DFT results

Calculations on Ti2NbS6 in C2/m with r²SCAN+rVV10 yield an E_exf per unit area of 19.7 meV Å⁻², an E_exfol/atom of 66 meV/atom, an E_exf (lower-energy stacking) of 22.5 meV Å⁻², a Fermi-level DOS of the isolated layer of 0.34 per eV per atom and a Φ_monolayer of 5.66 eV.

With r²SCAN+rVV10, we obtain for GeSe2 in P21/c an E_exf per unit area of 12.3 meV Å⁻², an E_exfol/atom of 61 meV/atom, an ionisation energy of the monolayer of 6.09 eV, an electron affinity of an isolated layer of 3.91 eV and a layer thickness z_max − z_min from atomic coordinates of 3.62 Å.